* Bi4Se3SCl4 (Pm, #6): PBE+D3(BJ) (remark: doubtful: the cell and its end members may not have kept one structure) energy of mixing from BiSCl and BiSeCl in the Pnma structure 3.694 meV/atom